Calculated properties

With DFT-PBEsol, we obtain for GaAlCdSe2Te2 (C2, monoclinic) a bulk modulus of 34 GPa.